At the SevenNet-l3i5 (machine-learned potential) level, CuO7P2Zn in #12 (remark: not the ground state) shows a formation energy of -1.76 eV/atom.